Simulation summary

DFT (r2SCAN) gives the 11 non-hydroxyl O atoms (those within 4 Å of the defect) at interstitial H (charge -1; as a hydroxyl; nearest metals Ga at 2.4 Å, In at 2.4 Å, In at 2.5 Å, In at 2.7 Å and In at 3.5 Å) in amorphous ternary oxide containing indium and gallium in a mole ratio of 3 to 1 (remark: not checked against measurements; a learned potential made the glass; metals trap two of the electrons, and in HSE06 such forms are almost never as stable as charge +1; includes a lasting rearrangement of the glass; without the cell's charged background, about 0.2 eV higher per unit of positive charge) a mean O 1s binding energy shift in the initial-state approximation, relative to the same atoms without the defect of -0.15 eV. DFT (r2SCAN) gives the 9 non-hydroxyl O atoms (those within 4 Å of the defect) at interstitial H (charge -1; as a hydroxyl; nearest metals Zn at 2.6 Å, In at 2.7 Å, Ga at 3.4 Å, Ga at 3.5 Å and Zn at 3.6 Å) in low-density amorphous InGaZnO₄ (5.24 g/cm³) (remark: not checked against measurements; a learned potential made the glass; metals trap two of the electrons, and in HSE06 such forms are almost never as stable as charge +1; includes a lasting rearrangement of the glass; without the cell's charged background, about 0.2 eV higher per unit of positive charge) a mean O 1s binding energy shift in the initial-state approximation, relative to the same atoms without the defect of 0.06 eV. DFT (r2SCAN) gives the 99 O atoms in amorphous oxide with a metal composition of In:Ga:Zn = 1:2:1 (non-defective cell, melt-quench realization 6) (remark: not checked against measurements; a learned potential made the glass) an O 1s XPS binding energy shift from the all-O average (initial-state approximation, mean of the 23 sites bonded to 1 In and 2 Ga) of -0.01 eV, an initial-state ⟨ΔE_B⟩ for O 1s (7 sites coordinated by 1 In, 2 Ga and 1 Zn, relative to ⟨E_B⟩ of all O sites) of 0.34 eV, an initial-state ⟨ΔE_B⟩ for O 1s (16 sites coordinated by 1 In, 1 Ga and 1 Zn, relative to ⟨E_B⟩ of all O sites) of -0.18 eV and an initial-state ⟨ΔE_B⟩ for O 1s (5 sites coordinated by 1 In, 1 Ga and 2 Zn, relative to ⟨E_B⟩ of all O sites) of 0.32 eV. DFT (r2SCAN) predicts that the 12 O atoms (those within 4 Å of the defect) at an O vacancy (charge 0; the missing O was bonded to 3 Ga; nearest metals Ga at 1.6 Å, Ga at 1.8 Å, Ga at 2.1 Å, Ga at 3.1 Å and Ga at 3.3 Å) in amorphous Ga2O3 (remark: not checked against measurements; a learned potential made the glass) has a mean O 1s binding energy shift in the initial-state approximation, relative to the same atoms without the defect of 0.06 eV. DFT (r2SCAN) predicts that the 12 non-hydroxyl O atoms (those within 4 Å of the defect) at interstitial H (charge -1; as a hydroxyl; nearest metals Zn at 2.3 Å, Zn at 2.3 Å, Zn at 2.6 Å, In at 2.6 Å and In at 2.6 Å) in amorphous In-Zn oxide (In:Zn = 1:5) (remark: not checked against measurements; a learned potential made the glass; metals trap two of the electrons, and in HSE06 such forms are almost never as stable as charge +1; without the cell's charged background, about 0.2 eV higher per unit of positive charge) has a mean O 1s binding energy shift in the initial-state approximation, relative to the same atoms without the defect of 0.03 eV. DFT (r2SCAN) gives the 11 O atoms (those within 4 Å of the defect) at an O vacancy (charge 0; the missing O was bonded to 1 In and 2 Zn; nearest metals Zn at 1.6 Å, Zn at 1.6 Å, In at 1.9 Å, Zn at 3.3 Å and Zn at 3.4 Å) in amorphous ternary oxide containing indium and zinc in a mole ratio of 1 to 2 (remark: not checked against measurements; a learned potential made the glass) a mean O 1s binding energy shift in the initial-state approximation, relative to the same atoms without the defect of 0.01 eV. DFT (r2SCAN) predicts that the 13 non-hydroxyl O atoms (those within 4 Å of the defect) at interstitial H (charge -1; as a hydroxyl; nearest metals Zn at 2.4 Å, Zn at 2.5 Å, Ga at 2.6 Å, Ga at 2.7 Å and Zn at 2.7 Å) in amorphous ternary oxide containing gallium and zinc in a mole ratio of 1 to 1 (remark: not checked against measurements; a learned potential made the glass; metals trap two of the electrons; includes a lasting rearrangement of the glass; without the cell's charged background, about 0.2 eV higher per unit of positive charge) has a mean O 1s binding energy shift in the initial-state approximation, relative to the same atoms without the defect of -0.12 eV. DFT (r2SCAN) gives the 19 non-hydroxyl O atoms (those within 4 Å of the defect) at an O vacancy holding two H (charge +2; as one H on metal and a hydroxyl; the missing O was bonded to 2 In and 1 Zn; nearest metals In at 1.8 Å, Zn at 2.5 Å, Zn at 2.7 Å, In at 2.8 Å and Zn at 3.2 Å) in amorphous In-Ga-Zn oxide (In:Ga:Zn = 2:1:2) (remark: not checked against measurements; a learned potential made the glass; the structure isn't a minimum in HSE06; includes a lasting rearrangement of the glass; without the cell's charged background, about 0.2 eV higher per unit of positive charge) a mean O 1s binding energy shift in the initial-state approximation, relative to the same atoms without the defect of 0.01 eV. DFT (r2SCAN) gives the 11 non-hydroxyl O atoms (those within 4 Å of the defect) at interstitial H (charge +1; as a hydroxyl; nearest metals Zn at 2.2 Å, Zn at 2.4 Å, In at 2.6 Å, Zn at 2.6 Å and Ga at 2.9 Å) in amorphous In-Ga-Zn oxide (In:Ga:Zn = 1:3:2) (remark: not checked against measurements; a learned potential made the glass; without the cell's charged background, about 0.2 eV higher per unit of positive charge) a mean O 1s binding energy shift in the initial-state approximation, relative to the same atoms without the defect of 0.11 eV. DFT (r2SCAN) predicts that the 12 O atoms (those within 4 Å of the defect) at an O vacancy holding one H (charge +1; as H on metal; the missing O was bonded to 2 In and 2 Zn; nearest metals Zn at 2.2 Å, Zn at 2.3 Å, In at 2.3 Å, In at 2.6 Å and In at 3.0 Å) in amorphous In-Zn oxide (In:Zn = 2:1) (remark: not checked against measurements; a learned potential made the glass; without the cell's charged background, about 0.2 eV higher per unit of positive charge) has a mean O 1s binding energy shift in the initial-state approximation, relative to the same atoms without the defect of 0.12 eV. DFT (r2SCAN) predicts that the 10 non-hydroxyl O atoms (those within 4 Å of the defect) at interstitial H (charge -1; as a hydroxyl; nearest metals Zn at 2.3 Å, In at 2.5 Å, Ga at 2.8 Å, In at 3.0 Å and Zn at 3.2 Å) in amorphous oxide with a metal composition of In:Ga:Zn = 5:1:6 (remark: not checked against measurements; a learned potential made the glass; it may ionize in a larger cell; metals trap two of the electrons, and in HSE06 such forms are almost never as stable as charge +1; includes a lasting rearrangement of the glass; without the cell's charged background, about 0.2 eV higher per unit of positive charge) has a mean O 1s binding energy shift in the initial-state approximation, relative to the same atoms without the defect of -0.15 eV. DFT (r2SCAN) gives the 12 O atoms (those within 4 Å of the defect) at an O vacancy (charge +2; the missing O was bonded to 1 In and 2 Ga; nearest metals Ga at 2.1 Å, In at 2.3 Å, Ga at 3.1 Å, Ga at 3.5 Å and In at 3.6 Å) in amorphous In-Ga oxide (In:Ga = 1:5) (remark: not checked against measurements; a learned potential made the glass; without the cell's charged background, about 0.2 eV higher per unit of positive charge) a mean O 1s binding energy shift in the initial-state approximation, relative to the same atoms without the defect of 0.36 eV.